Computed values

DFT-PBE run on CdMgZn2Se4 (P-42m), neutral Zn vacancy, 32-atom cell finished: mean outward relaxation of the nearest neighbours around the defect = -0.051 Å, greatest distance moved by any host atom = 0.113 Å
DFT (r2SCAN) run on GaO6Sc3 (R-3), V_O^{0} defect, cell size N_atoms = 40 finished: mean outward relaxation of the nearest neighbours around the defect = -0.074 Å, greatest distance moved by any host atom = 0.636 Å
DFT-PBE run on ordered AlP0.6Sb0.4 (R3m), V_P^{0} defect (site 1 of 3), cell size N_atoms = 40 finished: mean outward relaxation of the nearest neighbours around the defect = -0.370 Å, greatest distance moved by any host atom = 1.207 Å
DFT-PBE run on ordered Al0.75In0.25 (I4/mmm), V_In^{0} defect, cell size N_atoms = 36 finished: mean outward relaxation of the nearest neighbours around the defect = -0.135 Å, greatest distance moved by any host atom = 0.252 Å
DFT (r2SCAN) run on ordered CdS0.5Se0.5 (P-4m2), Se_Cd^{0} defect, cell size N_atoms = 32 finished: mean outward relaxation of the nearest neighbours around the defect = 0.037 Å, greatest distance moved by any host atom = 0.150 Å
DFT (r2SCAN) run on Ga6P3Sb2As (P1), neutral Sb vacancy, 48-atom cell finished: mean outward relaxation of the nearest neighbours around the defect = -0.489 Å, greatest distance moved by any host atom = 0.684 Å
DFT-PBE run on MnS (I-4m2), V_Mn^{0} defect, 32-atom simulation cell, +2% equibiaxial strain parallel to (001) finished: mean outward relaxation of the nearest neighbours around the defect = 0.100 Å, greatest distance moved by any host atom = 0.104 Å
DFT (r2SCAN) run on ZnAl2S4 (Fd-3m), neutral Zn vacancy, 28-atom cell finished: mean outward relaxation of the nearest neighbours around the defect = 0.031 Å, greatest distance moved by any host atom = 0.033 Å
DFT (r2SCAN) run on magnesiochromite (Cr2MgO4), Mg_Cr^{0} defect, cell size N_atoms = 28 (remark: not the ground state) finished: mean outward relaxation of the nearest neighbours around the defect = 0.066 Å, greatest distance moved by any host atom = 0.084 Å
PBE+D3(BJ) run on Hf2SSe3 (P3m1), neutral Se-on-S antisite, under -2% of biaxial strain in the (0001) plane, 24-atom cell finished: mean outward relaxation of the nearest neighbours around the defect = 0.027 Å, greatest distance moved by any host atom = 0.034 Å
DFT (LDA) run on ordered Ga0.5In0.5Sb (P3m1), In_Ga^{0} defect, cell size N_atoms = 36 finished: mean outward relaxation of the nearest neighbours around the defect = 0.126 Å, greatest distance moved by any host atom = 0.127 Å
DFT-PBEsol run on ordered GaP0.5As0.5 (P3m1), Ga_P^{0} defect, cell size N_atoms = 36 finished: mean outward relaxation of the nearest neighbours around the defect = 0.048 Å, greatest distance moved by any host atom = 0.069 Å
DFT-PBE run on Al2In3N6Sc (P3m1), V_N^{0} defect (next to 1 In and 3 Sc), cell size N_atoms = 36 finished: mean outward relaxation of the nearest neighbours around the defect = -0.064 Å, greatest distance moved by any host atom = 0.206 Å
DFT-PBEsol run on ordered Ga0.75Al0.25As (P-4m2), V_Ga^{0} defect (site 1 of 2), 32-atom simulation cell, +1% equibiaxial strain parallel to (001) finished: mean outward relaxation of the nearest neighbours around the defect = -0.212 Å, greatest distance moved by any host atom = 0.230 Å
DFT-PBE run on Nb3Rh (Pm-3n), neutral Rh-on-Nb antisite, 32-atom cell finished: mean outward relaxation of the nearest neighbours around the defect = -0.011 Å, greatest distance moved by any host atom = 0.049 Å
rev-vdW-DF2 run on CrSe4Ta (P-6m2), V_Ta^{0} defect, cell size N_atoms = 24 (remark: doubtful) finished: mean outward relaxation of the nearest neighbours around the defect = 0.007 Å, greatest distance moved by any host atom = 0.087 Å